Calculated properties

- AgNCO (P21/m), Be replacing N (Be(N)), substitution level 1/12: HSE06+D3(BJ) calculated HOMO-LUMO gap 1.272 eV, net spin magnetization integrated over the cell 1 Bohr magnetons, largest atomic spin magnetic moment 0.086 Bohr magnetons
- trirutile Ta2VO6, Nb replacing Ta (Nb(Ta)), substitution level 1/8: PBEsol (remark: not the ground state; doubtful: the moment doesn't fit the electron count, so bands are partly filled on this k-mesh) calculated HOMO-LUMO gap 0.000 eV
- InGa5As3Sb3 (Pmm2): r²SCAN calculated HOMO-LUMO gap 0.175 eV
- beta-Si3N4 (P63/m), Ir substituting for Si, 1 in 18: mBJ calculated HOMO-LUMO gap 1.064 eV
- CuH3NCl (I213), S substituting for Cl, 1 in 8: DSH calculated HOMO-LUMO gap 0.000 eV, net spin magnetization integrated over the cell 1 Bohr magnetons, largest atomic spin magnetic moment 0.225 Bohr magnetons
- Cd4Zn4SSe7 (Pm), Tl substituting for Cd (site 4 of 4), 1 in 8: PBEsol calculated HOMO-LUMO gap 0.000 eV
- Al6P3AsSb2 (P3m1): WC calculated HOMO-LUMO gap 0.044 eV
- FrK2CrO4 (I-42m): HSE06 calculated HOMO-LUMO gap 2.194 eV, largest atomic spin magnetic moment 0.957 Bohr magnetons
- In2GaAl3Sb6 (P3m1), neutral In vacancy (site 2 of 2), 36-atom cell: PBEsol (remark: doubtful: the moment doesn't fit the electron count, so bands are partly filled on this k-mesh) calculated HOMO-LUMO gap 0.000 eV
- ZrPtSe4 (C2/m), I substituting for Se (next to 3 Pt), 1 in 24: OFR2 calculated HOMO-LUMO gap 0.000 eV
- ordered In0.75Al0.25As (Cm), Fe replacing Al (Fe(Al)) (site 2 of 2), substitution level 1/6: BEEF-vdW calculated HOMO-LUMO gap 0.061 eV
- BaPt2P3 (P21/c), Co substituting for Pt (site 1 of 3), 1 in 8: TPSSh (remark: doubtful: a hybrid seldom loses a moment, so this one has probably kept a false state from its start) calculated HOMO-LUMO gap 0.000 eV, net spin magnetization integrated over the cell 0.003 Bohr magnetons, largest atomic spin magnetic moment 0.012 Bohr magnetons